Simulation summary

Compound  Space group  System  Theory  Remark  Result
bare W(110)  -  O atom (bonded to H, and to 3 W of the surface) of intact adsorbed OH, coverage 0.88 per nm²  r2SCAN ΔSCF on r2SCAN+rVV10 geometries  not checked against measurements  work-function-corrected O 1s binding energy shift vs. O with 2 bonded H neighbours in H2O vapour (Φ of the adsorbate-free surface added) -2.27 eV; initial-state O 1s binding energy shift (vs. O bound to 2 H in gaseous H2O, work function of the adsorbate-free surface added) 2.68 eV; final-state (FS) term of the O 1s CLS (ref. O bound to 2 H in H2O gas, adsorbate-free surface WF added) -4.95 eV
the reaction Ti(CH3)2Cp2* → Ti(CH3)2(Cp)* + (Cp)* on Si-terminated C54-TiSi2(111) precovered with 8.8 Cl per nm²  -  1.82 nm² cell  optB88-vdW//rev-vdW-DF2  the same calculation in rev-vdW-DF2 missed its lab check on clean surfaces' barriers; the barrier may be far too high, as the path may not begin at the reactant's lowest pose; the surface itself rearranges; counts from the reactant's rearranged layer; the top may be too high, as its layer is in a higher form than the reactant's; may include a further rebuilding of the surface; a lower path may have been missed; only an estimate, as no saddle converged  apparent activation barrier, referenced to the gas-phase reactant 1.13 eV
(101) surface of α-cristobalite SiO2 with 4.9 Q³ silanols/nm²  -  band of the skeletal bend at CH bonded to two C and Ru (mixed with the bend of CH bonded to two C and Ru; skeletal bend at Ru bonded to five C and two O; the higher in wavenumber of 2 such; one mode per cell) at the reacting site before the step O-Ru(C5H5)* + H2O → O-Ru(OH)* + CpH (earlier: RuCp2 binds at O-H and loses Cp as CpH), 1.6 nm² cell  r2SCAN+rVV10  such values missed their lab check in r2SCAN+rVV10  harmonic frequency 824 1/cm
4H-SiC  -  complex of Ti at the Si position and As at the Si position (Ti_Si–As_Si), 4H polytype, charge 0, spin 1/2, on the hexagonal site of Si and the quasi-cubic site of Si, about Cs symmetry, nucleus: C with 3 Si at 1.89 to 1.91 Å and 1 As at 1.94 Å, 4.96 Å from the atom with the most spin  r2SCAN on HSE06 geometries  -  integrated spin magnetization in the atom's Voronoi volume 0.024 electrons
hydrogenated amorphous silicon carbide (SiC:H) with 42% H (modelled as Si40C44H60)  -  reaction Si-Si + HBr → Si-Br + H-Si of one molecule with one Si-Si bond, lowest found in a search over such bonds  r2SCAN+rVV10  barely checked against measurements; the glass is a bond-switching model; probably about 0.2 eV too low, to judge by coupled cluster on molecules  transition state energy ETS (referenced to the free gas and pristine glass) 1.25 eV
Ru  P6_3/mmc  ordered alloy formed by replacing 1 out of every 16 Ru atoms with Cu, neutral Ru15Cu cell of symmetry P-6m2, in tension along [0001], other stresses relaxed  r²SCAN  run without spin, though a magnetic state lies lower at the highest stress  E_strain at tensile strain ε = 12.5% 233.3 meV atom⁻¹; E_strain at tensile strain ε = 15% 298.6 meV atom⁻¹; E_strain at tensile strain ε = 17.5% 362.3 meV atom⁻¹
Si2H6* + Br* -> SiH3SiH2* + HBr* on Mo/Si-terminated tetragonal MoSi2 (110)  -  -  r2SCAN+rVV10//rev-vdW-DF2  not checked against measurements; an adsorbate has partly split  reaction energy for separately adsorbed reactants and products 0.93 eV
amorphous 10:1:1 indium-gallium-zinc oxide  -  O atom (bonded to 3 In and 1 Ga; 3.47 Å from the defect) at interstitial H (charge -1; as H on metal; nearest metals In at 1.7 Å, Zn at 2.2 Å, Ga at 3.0 Å, In at 3.1 Å and In at 3.5 Å)  r²SCAN  not checked against measurements; a learned potential made the glass; usually not the lowest form at this charge; includes a lasting rearrangement of the glass; without the cell's charged background, about 0.2 eV higher per unit of positive charge; with the core hole its sign may differ  O 1s binding energy shift in the initial-state approximation, relative to the O mean in the pristine film 0.07 eV; initial-state O 1s core-level binding energy shift relative to the same atom in the defect-free structure 0.18 eV
oxygen vacancy with incorporated hydrogen near the interface between amorphous La2O3 and the amorphous HfO2 beneath it  -  0.5 Å into the amorphous HfO2 from interface 1  HISS  one site in one model; the passivant doesn't stay bonded at the defect; includes a wider rearrangement of the stack; the same calculation in HSE06 missed its lab check  +3/+1 CTL referenced to the VBM of amorphous La2O3 3.15 eV
indium zinc oxide (amorphous, 2 In per 1 Zn)  -  In atom (with a share of the trapped electrons; neighbours O at 2.14, 2.23 and 2.45 Å; H at 1.97 Å; nearest metal In at 3.24 Å; 1.52 Å from the defect) at an O vacancy with one H 3.1 Å away (charge -1; as H on metal; the missing O was bonded to 3 In; the metals nearest to the vacant site are In at 1.5 Å, In at 2.1 Å, In at 2.4 Å, Zn at 2.4 Å and In at 3.6 Å)  HSE06 on r2SCAN geometries  such values missed their lab check, which had only other elements; a learned potential made the glass; it may ionize in a larger cell; metals trap two of the electrons, and in HSE06 such forms are almost never as stable as charge +1; includes a lasting rearrangement of the glass  QCC C_Q for In-115 191 MHz; electric-field-gradient (EFG) asymmetry η 0.55
gas-phase dissociative ionization e⁻ + LaCl2(OEt) → LaCl2⁺ + OEt + 2 e⁻  -  -  ωB97M-V//ωB97X-D3(BJ)  not checked against measurements; a structure keeps a stray imaginary mode  thermochemical onset at 0 K 10.87 eV
GaN  -  complex of a vacancy on the Ga sublattice and Al at the Ga position (V_Ga–Al_Ga), net spin 2 μB at charge +1 and 3 μB at charge 0, in a metastable form at charge +1  DD-r2SCAN  may be a broken-symmetry spin state; the spin is unsure; the carrier's state changes on the way, so the curve is extrapolated; the carrier changes its orbital on the way; such barriers missed their lab check, and real ones can be far lower  ΔEb for e⁻ capture (Marcus), initial charge state +1 2.37 eV
gallium zinc oxide (amorphous, 1 Ga per 5 Zn)  -  O atom (bonded to 5 Zn at 1.96 to 2.37 Å), defect-free, quenched sample 6  HSE06 on r2SCAN geometries  such values missed their lab check; a learned potential made the glass  ¹⁷O QCC (C_Q) -2.70 MHz
step HCOOH* → HCO* + OH* on the (211) surface of iridium precovered with 1.6 (Cp) per nm²  -  1.82 nm² cell  optB88-vdW//rev-vdW-DF2  not checked against measurements  reaction energy for separately adsorbed reactants and products -0.79 eV
ligand redistribution WH2(O)F2(g) + BH3(g) → WH3(O)F(g) + BH2F(g)  -  -  ωB97M-V//ωB97X-D3(BJ)  not checked against measurements  reaction enthalpy ΔHr (298 K) -59.3 kJ mol⁻¹; reaction free energy ΔG at 100 °C and 1 bar -64.3 kJ mol⁻¹; reaction free energy ΔG at 200 °C and 1 bar -65.4 kJ mol⁻¹; reaction free energy ΔG at 300 °C and 1 bar -66.5 kJ mol⁻¹; reaction free energy ΔG at 400 °C and 1 bar -67.4 kJ mol⁻¹
the aqueous cleavage of the Hf-O bond of HfF3-OHf(OH)3 (a cluster model of HfO2) by HF2⁻  -  3 further explicit waters, etchant at 1 mol/L, a path on which the metal first binds the new group  B3LYP-D4/C-PCM  this method missed its lab check; the metal has fewer neighbors than in many solids, so may react far more easily than its film; the metal may hold too few waters; ωB97M-V's barriers on metals are below measured ones; forms with a further bridge, which can be much lower, were left out  free energy rise between the two structures that determine the ωB97M-V barrier (25 °C) 65.8 kJ mol⁻¹
2-QL In2S3 film (α-In2Se3 prototype) with AcBbA–BcCaB stacking and a tetrahedral–tetrahedral interface  -  at -4% biaxial strain, sites lettered from the bottom, anions in capitals  optB86b-vdW  not checked against measurements; a layer's own planes slip at some shifts, so it may keep its form only by symmetry  vdW gap d_vdW (atomic plane to atomic plane) 3.012 angstrom; electrostatic potential of the top vacuum region relative to the bottom one -4.7 mV; ω_shear (rigid layers) 13.3 1/cm; wavenumber of the rigid-layer breathing mode 25.2 1/cm; atom-averaged electrostatic potential of the upper layer minus that of the lower layer -5.2 mV
InGaZnO4 with an amorphous structure  -  Ga atom (bonded to 4 O; 3.66 Å from the defect) at an O vacancy with one H 2.4 Å away (charge -1; as H on metal; the missing O was bonded to 3 In and 1 Ga; the metals nearest to the vacant site are Ga at 1.4 Å, In at 1.9 Å, In at 2.1 Å, In at 2.5 Å and Ga at 3.4 Å)  r²SCAN  not checked against measurements; a learned potential made the glass; it may ionize in a larger cell; metals trap two of the electrons, and in HSE06 such forms are almost never as stable as charge +1; without the cell's charged background, about 0.2 eV higher per unit of positive charge; with the core hole its sign may differ  Ga 1s binding energy shift in the initial-state approximation, relative to the Ga mean in the pristine film -0.35 eV; initial-state Ga 1s core-level binding energy shift relative to the same atom in the defect-free structure -0.26 eV
V_P + F near the Al2O3/InP(001) interface with In termination  -  2.0 Å into the InP from interface 1, the upper cation-terminated (001) face of InP against Al2O3  r²SCAN  one site in one model; shallow levels aren't counted; includes a wider rearrangement of the stack; its depth differs with its charge  lowest-energy charge state with the Fermi level at the InP valence band edge 2 e; q (EF at InP CBM) 0.00 e
Mg3CdTe4  P-43m  Li at the Mg position (Li_Mg), an ordered alloy  r2SCAN+rVV10 with HSE06 band edges + a polaron self-interaction correction  a charge may not be stable; such peaks were too low in GaN; this method missed its lab check on levels  Eem (radiative e⁻ capture, initial charge 0) 1.63 eV
clean Mo(110)  -  O atom (bonded to C and Hf) of intact adsorbed Hf(OEt)4, coverage 0.65 per nm²  r2SCAN+rVV10  -  interatomic distance between bonded O and C atoms 1.40 angstrom; interatomic distance between bonded O and Hf atoms 1.92 angstrom; height z (z = 0 at the top heavy atom of the adsorbate-free surface) 4.0 angstrom
amorphous In-Ga-Zn oxide (In:Ga:Zn = 3:2:1)  -  In atom (bonded to 5 O; 2.68 Å from the defect) at interstitial H (charge -1; as H on metal; nearest metals In at 1.9 Å, In at 1.9 Å, Zn at 2.3 Å, In at 2.7 Å and Ga at 3.3 Å)  HSE06 on r2SCAN geometries  such values missed their lab check, which had only other elements; a learned potential made the glass; usually not the lowest form at this charge  QCC C_Q for In-115 220 MHz
the aqueous cleavage of the Si-Cl bond of Si(SiH3)3-Cl (a cluster model of silicon after a halogen's etch) by HF2⁻  -  2 further explicit waters, etchant at 1 mol/L, associative path  ωB97M-V/C-PCM//B3LYP-D4  this method missed its lab check  Gibbs energy change ΔG for forming the prereaction complex from the separated reactants at 25 °C 18.7 kJ mol⁻¹; relative Gibbs energy of the intermediate adduct (25 °C, separated reactants taken as zero) -18.6 kJ mol⁻¹; Gibbs free energy change from the separated reactants to the product complex at 25 °C -25.2 kJ mol⁻¹
baddeleyite-type HfO2  -  complex of Sc at the Hf position and F at the O position (Sc_Hf–F_O), in its lowest form at each charge  DD-r2SCAN  the supercell may bias an open shell's anisotropy; not checked against measurements  lowest principal value of the elastic dipole tensor for q = -1, EF = E_VBM (positive = expansive) -1.4 eV; intermediate principal double-force moment of the defect (elastic dipole, positive = expansive), charge -1, Fermi level at the top of the valence band 1.1 eV; elastic dipole tensor, max. principal value (q = -1, EF at VBM, > 0 for expansion) 8.6 eV